DFT results

AlN (F-43m) | r²SCAN | formation energy -1.59 eV per atom [expt.: AlN (hexagonal, P63mc): formation enthalpy -318 kJ/mol (298 K)]
Pb2AlTaO6 (Fm-3m) | MACE-MPA-0 (machine-learned potential) | formation energy -2.36 eV per atom
Nb2Ti6Si7Ge (Pmmm) | LAK (remark: doubtful: it includes the strain energy of another functional's geometry) | formation energy -0.37 eV per atom
monoclinic SnMoSe4 (P2/m, no. 10) | rev-vdW-DF2 | formation energy -0.33 eV per atom
tetragonal CuScRbN2 (P-4m2, no. 115) | MACE-MPA-0 (machine-learned potential) | formation energy -0.43 eV per atom
tetragonal HfPbO3 (I4/m, no. 87) | MACE-MPA-0 (machine-learned potential) | formation energy -2.69 eV per atom
ScGaAl2As4 (I4/mmm) | SevenNet-0 (machine-learned potential) | formation energy -0.48 eV per atom
orthorhombic ordered Hf0.5Zr0.5O2 (Cmmm, no. 65) | PW91 (remark: doubtful: it includes the strain energy of another functional's geometry) | formation energy -3.57 eV per atom
hexagonal MoTaW2P4 (P-6m2, no. 187) | r2SCAN+rVV10 (remark: doubtful: it includes the strain energy of another functional's geometry) | formation energy -0.64 eV per atom
monoclinic SiC3O8 (C2, no. 5) | r²SCAN | formation energy -1.41 eV per atom
tetragonal ScSi2VO8 (I-4m2, no. 119) | RPBE | formation energy -2.40 eV per atom
hexagonal Mo2VN3 (P-6m2, no. 187) | GGA-PBEsol | formation energy -0.86 eV per atom